Computed values

| Formula | Space group | Theory | Directionally averaged hole effective mass (harmonic mean) [m₀] |
|---|---|---|---|
| GaB4N3As2 | Cm, No. 8 | LDA | 0.487 |